Simulation summary

Calculations on a single Mo adatom on a single pseudomorphic layer of Au on W(110) with transition-state theory on PBEsol with r2SCAN+rVV10's prefactor (remark: not checked against measurements; the added element's arrangement is assumed) yield a rate per path of hopping in the easiest direction (25 °C) of 94000 s⁻¹, a rate per path of hopping in the easiest direction (100 °C) of 2.8e+06 s⁻¹, a rate per path of hopping in the easiest direction (250 °C) of 1.3e+08 s⁻¹ and a rate per path of hopping in the easiest direction (400 °C) of 1.1e+09 s⁻¹.